Q: What does AM05 give for ZrSi2C3 (space group Imm2)?
A: The enthalpy of formation is -0.03 eV/atom.

Task: estimate the r²SCAN result for SrScCuTe₃ (space group Cmcm).
Answer: cell volume per atom 28.1 Å^3/atom

Task: estimate the MACE-MPA-0 (machine-learned potential) result for Ce2Ru2Zn (space group Immm) (on the lattice of La2Ru2Zn) (remark: without LO-TO splitting).
Answer: top zone-centre optical mode 219 cm-1

Q: What does vdW-DF2 give for Rb₂AgTeH (space group P4/mmm)?
A: The N(E) within ~0.4 eV of E_F is 0.241 states/eV per atom.

Task: estimate the PBEsol result for TiCu₃ (space group P6₃/mmc).
Answer: room-temperature resistivity 39.7 micro-ohm cm

Q: What does HSE06+D3(BJ) give for TaNbPt2S6Se2 (space group Cm)?
A: The cell volume per atom is 18.1 Å^3/atom.

Task: estimate the r²SCAN result for Mg3Zn4O7 (space group R3m).
Answer: electron effective mass 0.29 m₀

Q: What does SevenNet-l3i5 (machine-learned potential) give for Nb5Mo3 (space group P4/mmm) (+1% biaxial strain in the (100) plane)?
A: The strain energy per atom is 2.252 meV/atom and the avg. in-plane stress (+ = tension) is 2.036 GPa.